{"formula": "rhombohedral ordered Sn2.5Si0.5Pb2", "sg": "R3m, No. 160", "xc": "DFT (PBE)", "crystallographic density D_x [g/cm3]": 6.412, "average distance from each atom to its closest neighbor [Å]": 2.863, "unit cell dimension a [Å]": 4.689, "c-axis length [Å]": 59.19, "⟨d⟩ from the Pb site to its 4 NNs [Å]": 2.993}